Calculated properties

GGA-PBEsol gives TaNb3As2P2 (Cm) a formation energy of -0.89 eV/atom.

rev-vdW-DF2 gives Ca$_{5}$Pd$_{4}$Rh (P4/mmm) (remark: doubtful: it includes the strain energy of another functional's geometry) a formation energy of -0.62 eV/atom.

SevenNet-l3i5 (machine-learned potential) gives ordered Mg$_{0.2}$Zn$_{0.8}$Se$_{0.2}$Te$_{0.5}$S$_{0.3}$ (Pm) a formation energy of -0.69 eV/atom.

PET-OMat-S (machine-learned potential) gives ordered PdSe$_{1.75}$S$_{0.25}$ (P3m1) (remark: doubtful: it includes the strain energy of another functional's geometry) a formation energy of -0.27 eV/atom.

r²SCAN predicts that Co$_{2}$MoSi$_{3}$ (R3m) (remark: doubtful: it includes the strain energy of another functional's geometry) has a formation energy of -0.35 eV/atom.

PET-MAD-S 1.6 (machine-learned potential) gives AsCaFRh (P4/nmm) a formation energy of -2.16 eV/atom.

N12 predicts that CaO$_{3}$Ru (P6$_{3}$22) has a formation energy of -1.77 eV/atom.

MS1 predicts that O$_{3}$VZn (P$\bar{1}$) (remark: doubtful: it includes the strain energy of another functional's geometry) has a formation energy of -2.02 eV/atom.

vdW-DF-C09 predicts that BiSbSi2O7 (C2) (remark: doubtful: it relaxed to a cell whose proportions differ from the given one's by over 8%) has a formation energy of -2.19 eV/atom.

PET-OMat-S (machine-learned potential) predicts that Ti4AuInC2 (P-6m2) has a formation energy of -0.70 eV/atom.

N12 predicts that La4NiPdN4 (Cmmm) has a formation energy of -1.03 eV/atom.

r²SCAN predicts that BiLaTe (Pnma) has a formation energy of -1.37 eV/atom.

MS1 predicts that vanadium gallium carbide (V2GaC) (P63/mmc, hexagonal) (remark: doubtful: it includes the strain energy of another functional's geometry) has a formation energy of -0.53 eV/atom.

r²SCAN gives Al$_{4}$Cu$_{3}$InNi$_{2}$ (Cm) a formation energy of -0.28 eV/atom.

r²SCAN gives Au$_{4}$Li$_{3}$ (Immm) a formation energy of -0.48 eV/atom.

HSE06 gives K$_{2}$RbSb$_{3}$Sn (Cm) (remark: doubtful: it includes the strain energy of another functional's geometry) a formation energy of -0.42 eV/atom.